Simulation summary

rhombohedral yttrium oxyfluoride, Ga incorporated on the Y sublattice (Ga_Y) by DD-RSH-CAM (remark: the host's gap may be too wide) => trap level Et − Ev (0/2-) 6.42 eV, trap depth Ec − Et (0/2-) 2.10 eV
isolated silicon adatom on an unsupported 2H-MoS2 monolayer by r2SCAN+rVV10+SOC (remark: such values missed their lab check) => trap level Et − Ev (0/-) 2.18 eV, trap depth Ec − Et (0/-) -0.45 eV, ε(0/-1) vs. vacuum -3.94 eV
4H-silicon carbide (space group P63mc), O–vacancy complex (O_C–V_Si), on the hexagonal site of C and the quasi-cubic site of Si, net spin 1 μB at charge -1 and 0 μB at charge -2 by HISS (remark: this method missed its lab check) => trap level Et − Ev (-/2-) 2.70 eV, trap depth Ec − Et (-/2-) 0.98 eV
GeSi3 (space group P-4m2), S on Ge's site, an ordered alloy by HSE06 hybrid DFT (remark: a less sure level; may be too deep; a charge may not be stable; this method missed its lab check) => trap level Et − Ev (+/0) 0.63 eV, trap depth Ec − Et (+/0) 0.29 eV
isolated antimony adatom on an unsupported 2H-MoSe2 monolayer by r2SCAN+rVV10+SOC (remark: such values missed their lab check) => trap level Et − Ev (+/0) 0.22 eV, trap depth Ec − Et (+/0) 1.24 eV, ε(+1/0) vs. vacuum -5.26 eV, trap level Et − Ev (0/-) 1.61 eV, trap depth Ec − Et (0/-) -0.15 eV, ε(0/-1) vs. vacuum -3.87 eV
o-hafnium oxide (space group Pca21), N–Ti complex (N_O–Ti_Hf), in its lowest form at each charge by HSE06 hybrid DFT (remark: its two charges lie on unlike sites or axes; not checked against measurements) => trap level Et − Ev (+/-) 2.13 eV, pressure coefficient of ε(+1/-1) − EV 0 meV/GPa, pressure coefficient of EC − ε(+1/-1) 9 meV/GPa
single In interstitial in H-free a-SiOC containing 9% C, mean over cells' lowest sites by PBEsol on r2SCAN geometries (remark: not checked against measurements; the glass is a bond-switching model; a charge between them is left out, as it didn't stay on the guest; inside a band) => trap level Et − Ev (3+/+) -0.34 eV
manganese atom replacing zirconium in a free-standing 1T-ZrS2 monolayer by r2SCAN+rVV10+SOC (remark: such values missed their lab check) => trap level Et − Ev (2+/0) -0.30 eV, trap depth Ec − Et (2+/0) 1.80 eV, ε(+2/0) vs. vacuum -7.06 eV
Al on Sn's site in free-standing monolayer 1T-SnS2 by HSE06 hybrid DFT (remark: one charge is never the lowest in HSE06 (negative U); such values missed their lab check) => trap level Et − Ev (+/0) 1.33 eV, trap depth Ec − Et (+/0) 1.19 eV, ε(+1/0) vs. vacuum -6.11 eV, trap level Et − Ev (0/-) 0.76 eV, trap depth Ec − Et (0/-) 1.76 eV, ε(0/-1) vs. vacuum -6.68 eV
alpha-alumina, Ta interstitial (Ta_i) by r2SCAN with HSE06 band edges (remark: a lower state may be missing; spin-orbit coupling matters here, and is left out; less sure for a partly filled d or f shell; the host's gap may be too narrow) => trap level Et − Ev (+/0) 7.04 eV, trap depth Ec − Et (+/0) 1.06 eV, trap level Et − Ev (0/2-) 7.33 eV, trap depth Ec − Et (0/2-) 0.77 eV
interstitial O in amorphous In-Ga-Zn oxide (In:Ga:Zn = 1:3:2), at a site where it rests at charge 0 as a peroxide ion, with O bonded to Ga at 1.88 Å, Zn at 2.08 Å, and O bonded to Ga at 1.84 Å by HSE06 hybrid DFT (remark: a learned potential made the glass; not checked against measurements, and a related check on crystals missed; one site in one model) => trap level Et − Ev (0/2-) 1.53 eV
monoclinic zirconia, Os incorporated on the Zr sublattice (Os_Zr), net spin 1 μB at charge -1 and 0 μB at charge -2 by HSE06 hybrid DFT => trap level Et − Ev (-/2-) 4.41 eV, trap depth Ec − Et (-/2-) 0.88 eV
In on Se's site in free-standing monolayer InSe by HSE06 hybrid DFT (remark: the defect holds the carrier little better than the perfect sheet does; the same atoms are lower as another defect; such values missed their lab check) => trap level Et − Ev (2+/+) -0.11 eV, trap depth Ec − Et (2+/+) 2.38 eV, ε(+2/+1) vs. vacuum -6.54 eV
anatase titanium dioxide, Ru interstitial (Ru_i) by HSE06 hybrid DFT (remark: a lower state may be missing; less sure for a partly filled d or f shell; the host's gap is unsure; this method missed its lab check) => trap level Et − Ev (3+/2+) 2.58 eV, trap depth Ec − Et (3+/2+) 1.11 eV
V_Te–Mo_Te vacancy–substitution complex, coplanar, in isolated monolayer 2H-MoTe2 by r2SCAN+rVV10 (remark: the same atoms are lower as another defect; such values missed their lab check) => trap level Et − Ev (+/0) 0.09 eV, trap depth Ec − Et (+/0) 1.08 eV, ε(+1/0) vs. vacuum -4.99 eV, trap level Et − Ev (0/-) 0.73 eV, trap depth Ec − Et (0/-) 0.44 eV, ε(0/-1) vs. vacuum -4.34 eV
zinc-blende AlP (space group F-43m), Ni on Al's site by HSE06 hybrid DFT (remark: less sure for a partly filled d or f shell; this method missed its lab check) => trap level Et − Ev (0/-) 0.78 eV, trap depth Ec − Et (0/-) 1.50 eV